Calculated properties

aqueous-phase oxidation of GeF3-SnH3 (a model cluster for GeSn) with H2O2 at the Ge-Sn bond, microsolvated by 3 additional H2O, c(etchant) = 1 mol/L, oxidation in multiple steps; ωB97M-V/SMD//B3LYP-D4 (remark: this method missed its lab check); electronic energy of the fourth transition state relative to the separated reactants (Ge-O forms and O-O breaks) 50.2 kJ/mol